compound  space group  case  theory  remark  result
Tl3H2F  Immm  at 1.5 GPa  DFT-PBEsol  -  calculated energy band gap 0.00 eV
Ra2AsI  R-3m  -3% uniaxial strain along [11-20]  rev-vdW-DF2  -  calculated energy band gap 1.04 eV
PdPtSi₄  P4/mmm  5 GPa  MACE-MPA-0 (machine-learned potential)  without LO-TO splitting  highest-frequency Γ mode without LO–TO splitting 304 cm⁻¹
AgAs₂GePSi  P1  -  SG4  -  calculated energy band gap 0.00 eV
Hg₂PbS₅SeZn₃  Cm  -  DFT-r2SCAN  -  CBM effective mass 0.21 mₑ
MgTiRhIn  F-43m  on the lattice of MgTiRhAl  DFT-r2SCAN  -  calculated lowest direct bandgap 1.472 eV
In₄IrPtSr₂  Amm2  -  DFT-r2SCAN  -  lowest zone-center optical phonon frequency (negative if imaginary) 69.18 cm⁻¹
Br₆GeNa₂Sr  R3  -  DFT-HSE06  -  lowest zone-center optical phonon frequency (negative if imaginary) 48.01 cm⁻¹